| crystal | symmetry | theory | formation energy [eV/atom] |
|---|---|---|---|
| CaYSeS | P4mm | PBEsol | -2.05 |